First-principles data

Within DFT-r2SCAN, Ge(Sn) (4-fold site) in orthorhombic BaIr2Sn2 (space group Cmme) (site fraction 1/12) is found to have a unit cell dimension a of 6.473 Å, a lattice constant b of 6.480 Å, a unit-cell parameter c of 10.97 Å, an average distance from the impurity site to the 4 nearest atoms of 2.552 Å and a relative change in volume per atom of -1.081 %.
rhombohedral GeBi2Se4 (space group R-3m) was studied in DFT (LDA) (remark: without LO-TO splitting), where its top zone-centre optical mode equals 189 cm-1.
Within r2SCAN+rVV10, Pt(Sn) in stannite-type Ag2ZnSnS4 (site fraction 1/4) (remark: doubtful: it includes the strain energy of another functional's geometry) is found to have a substitutional energy of 2.44 eV.
Within DFT-PBEsol, tetragonal Ti3Au4 (space group I4/mmm) is found to have an electronic density of states near the Fermi level (within about 0.4 eV) of 0.651 states/eV per atom, a spin polarization P close to the Fermi level of 6.73 % and a largest atomic spin magnetic moment of 0.226 μB.
Within DFT-PBEsol, Zr(Ca) (next to 10 Cu and 2 Zn) in orthorhombic Ca2Cu3Zn (space group Fmmm) (site fraction 1/12) is found to have an electronic density of states near the Fermi level (within about 0.4 eV) of 0.545 states/eV per atom.
Within vdW-DF3-opt2, Sc(Hf) in orthorhombic HfTiTe4 (space group Imma) (site fraction 1/4) is found to have an electronic density of states near the Fermi level (within about 0.4 eV) of 0.395 states/eV per atom.
The (100) surface of CaIrFeGe2 (space group I-4m2) (6.1 Å film) was studied in DFT-PBEsol, where its net magnetic moment μ equals 0.44 μ_B/atom.
The (0001) surface of Mn3C2 (space group R-3c) (8.8 Å film) was studied in MS0 (remark: doubtful: it includes the strain energy of another functional's geometry), where its specific surface energy equals 2.33 J/m2.
Within DFT-r2SCAN, Se substituting for N in Ta3Zn2N (space group P4132) (1 in 4) is found to have a calculated energy separation between the highest filled and lowest empty states of 0.000 eV.
Within r2SCAN+SOC, the (001) surface plane of monoclinic La2Pd2Au3 (space group C2/m) (6.7 Å thick film) is found to have a specific surface energy of 1.22 J/m2.
Within DFT (LDA), C substituting for O (3-fold site) in CaPt2AuO6 (space group C2/m) (1 in 18) is found to have an electronic density of states near the Fermi level (within about 0.4 eV) of 0.295 states/eV per atom.
Within HISS, the (11-20) surface plane of rhombohedral ZnAlPS (space group R3m) (5.7 Å thick film) (remark: doubtful: it includes the strain energy of another functional's geometry) is found to have a specific surface energy of 0.86 J/m2.